Calculations on CoPd2Ni3As3 in Amm2 with PBEsol yield a cell volume per atom of 13 Å^3/atom.